At the PBEsol + Landauer transport level, the Σ73 (981)[-111] symmetric tilt grain boundary in bcc W (remark: the same calculation in r2SCAN missed its lab check) shows a resistance–area product (RA) of 0.780 fΩ m², a mean electron reflection probability of 41.0 % and a G/A (Landauer) of 0.5259 ×10¹⁵ S/m². According to RPBE//rev-vdW-DF2, SiI* + * → I* + Si* on Si-terminated tetragonal MoSi2(112), with * a surface site (remark: the surface itself rearranges) has a barrier height from the adsorbed reactant to the transition state of 0.11 eV. According to rev-vdW-DF2, Ni on Mo's site in free-standing monolayer 2H-MoS2 has a thermodynamically stable charge state with the Fermi level at mid-gap of 0.00 e. According to scalar-relativistic r2SCAN, an isolated pair of neutral H and P atoms (lowest electronic state found, spin-unrestricted) has an expectation value of the total spin-squared operator S² at r = 1.2 Å of 2.01. According to scalar-relativistic LDA, the cadmium–tellurium neutral-atom pair in isolation (lowest state found, referenced to the free atoms) (remark: not checked against measurements) has an energy relative to the separated atoms at R = 2.4 Å of -1.372 eV and an energy relative to the separated atoms at R = 2.6 Å of -1.369 eV. According to BEEF-vdW on rev-vdW-DF2 geometries, an ordered monolayer of the phosphonic acid C18H39O3P (R-PO(OH)2 → RPO3* + H2, R = octadecyl) on bare TiN(100) (3.74 molecules per nm², 1 per cell) (remark: this kind of calculation missed its lab check; such changes were mostly too negative) has a work function shift ΔΦ on coating of 0.80 eV. According to r2SCAN+rVV10//rev-vdW-DF2, Al(N(CH3)2)F2* → Al(N(CH3)2)F* + F* on the Al-terminated Al3Ta(110) surface (remark: this method puts whole depositions too far uphill) has a reaction energy with each species adsorbed separately of 0.89 eV. According to optB88-vdW on rev-vdW-DF2 geometries, an ordered monolayer of the carboxylic acid C5H10O2 (R-COOH → RCOO* + ½ H2, R = butyl) on bare Co(0001) (4.76 molecules per nm², 1 per cell) (remark: not checked against measurements; noisy by about 0.05 eV) has a substrate work function before coating of 5.24 eV. At the ωB97X-D3(BJ) level, gaseous H2S2⁻ (doublet, anion of: disulfane) shows a bond length between S and H of 1.337 Å and a sulfur–sulfur distance of 2.737 Å. According to rev-vdW-DF2, As in place of one Ir atom 3.8 Å below the Ir(100) surface (remark: the real surface reconstructs, unlike this one) has a vertical position of As above the clean surface's outermost atoms of -3.78 Å, an As displacement from the ideal lattice site of 0.01 Å, an As–Ir NN distance of 2.73 Å, a QTAIM charge of As of 0.35 e and a greatest distance moved by a host atom of 0.04 Å. At the HSE06 (relaxed in HSE06) level, the N_O defect in a-In-Zn-O (In/Zn = 1/5) (on a fourfold-coordinated O site with Zn (1.96, 1.98, 2.00 Å) and In (2.23 Å) neighbors in the pristine host) (remark: a learned potential made the glass; not checked against measurements, and a related check on crystals missed; one site in one model) shows an Ec − ε(0/+1) of 0.93 eV, an Ec − ε(−1/0) of 0.59 eV, an ε(−1/+1) − Ev of 1.23 eV, an ε(0/+1) − Ev of 1.06 eV and an ε(−1/0) − Ev of 1.40 eV. At the TASK level, H_i near the SiO2/4H-SiC(1-100) interface (host a-SiO2, depth from interface 1: 1.8 Å, bonded neighbors: 1 O at q = +1, 1 O at q = -1) (remark: one site in one model; the H stays a proton, with its electrons on the stack's own atoms; the same calculation in HSE06 missed its lab check) shows a defect level (+1/0) above EV of 4H-SiC of 0.72 eV and a defect level (0/-1) above EV of 4H-SiC of 1.20 eV.